Compound; Symmetry; System; Method; Remark; Work function [eV]
YTaAl; P4/nmm; (100) surface, 6.1 Å film; vdW-DF; -; 2.9
Cu4Al3 intermetallic; R3m; (11-20) surface plane, d_slab = 4.1 Å; OFR2; -; 4.4
Hf3Pd5; P4/mmm; (110) surface, 9.6 Å film; PBEsol; -; 4.3
Y3AgZn2 intermetallic; P4/mmm; (110) surface plane, d_slab = 7.5 Å; r2SCAN; -; 3.5
tantalum rhodium phosphide TaRhP; Pnma; (001) surface plane, d_slab = 3.6 Å; HSE06; -; 4.0
Y2ScGa6 intermetallic; P6/mmm; (10-10) surface plane, d_slab = 19.0 Å; r2SCAN; -; 4.2
magnesium nickel silicide Mg2NiSi; P63/mmc; (11-20) surface plane, d_slab = 8.2 Å; MS-PBEl; -; 4.0
Co4Pt3 intermetallic; I4/mmm; (001) surface plane, d_slab = 12.5 Å; r2SCAN; -; 5.5
HfPtNiIn; F-43m; (110) surface, 4.5 Å film; r2SCAN; -; 4.3
vanadium tantalum carbide VTaC2; C2/m; (100) surface plane, d_slab = 19.4 Å; PBEsol; -; 4.0
MgZr2 intermetallic; -; (10-11)-cut slab, roughly 14 Å in thickness, outermost Mg sites occupied by Ca; LDA; -; 3.6
zirconium niobium selenide ZrNbSe4; P2/m; two-dimensional structure, 2 monolayers; HSE06+D3(BJ); doubtful; 5.2